DFT results

With r²SCAN+rVV10 with HSE06 band edges, we obtain for monoclinic Nb2Se3(10-1) on top of rock-salt TbN(100) (remark: this method failed a lab check: a barrier's change between two metals on one substrate; 4f levels left out) an electron barrier of 0.458 eV and a hole barrier of 0.271 eV. With r²SCAN+rVV10 with HSE06 band edges, we obtain for P-3m1 SnSe2(0001) on R3m InSe(0001) a valence offset (film less substrate) of -0.824 eV and a conduction offset (film less substrate) of -0.679 eV. Calculations on Im-3m Ta(110) on P63/mmc BN(0001) with r²SCAN+rVV10 yield a shortest distance across of 2.29 Å and an interface dipole of 1.53 eV. Calculations on a film of tetragonal TeO2(100) on orthorhombic BeSiN2(010), fit 2 with r²SCAN+rVV10 with HSE06 band edges yield a valence offset (film less substrate) of 0.272 eV and a conduction offset (film less substrate) of -2.10 eV.